Simulation summary

[HSE06] 14H polytype of lead iodide, two-dimensional structure, 4 ML: ionization energy = 6.7 eV
[r2SCAN] CsTl₄I₅ (010) (space group Immm), thickness t = 10.6 Å: ionization energy = 5.4 eV
[HISS+SOC] thorium tetrachloride (101) (space group I4₁/a), thickness t = 11.5 Å: ionization energy = 9.8 eV
[PBEsol] Ca₂PbSnO₆, thin film exposing the (010) face, ~12 Å thick, indexed on the ordered crystal's axes, outermost O replaced by Se: ionization energy = 6.3 eV
[LDA] ScInS₃, two-dimensional structure: ionization energy = 6.6 eV
[optB86b-vdW] Mo₂S₂SeTe (space group C2/m), two-dimensional structure, 1 monolayer (remark: doubtful): ionization energy = 5.2 eV
[r2SCAN] silver antimony sulfide (100) (space group P2/c), thickness t = 9.8 Å: ionization energy = 5.4 eV
[r²SCAN+D3(BJ)] calcium nitride (101̄1) (space group P3̄m1), thickness t = 14.8 Å: ionization energy = 2.5 eV
[HSEsol] Ge₃Si (001) (space group P2₁/m), 13.0 Å thick hydrogen-passivated film: ionization energy = 4.7 eV
[r2SCAN] B-Ta2O5 (space group C2/c), (110) surface, 9.1 Å film: ionization energy = 6.9 eV
[r2SCAN] InGaSSe, two-dimensional structure: ionization energy = 6.2 eV
[HSE12s+SOC] AlB2P2As (space group C2), (100) surface, 15.4 Å film: ionization energy = 5.3 eV
[PBEsol] SrBiO₂Cl (010) (space group P2₁/m), thickness t = 8.4 Å: ionization energy = 5.5 eV
[TASK] SiSTe (space group P2₁/c), two-dimensional structure, 1 monolayer: ionization energy = 6.0 eV
[LDA] K₅H₄F (100) (space group Immm), thickness t = 7.8 Å: ionization energy = 3.7 eV
[HISS] Ca₂SnTe₃ (112̄0) (space group P3̄m1), thickness t = 6.7 Å: ionization energy = 4.3 eV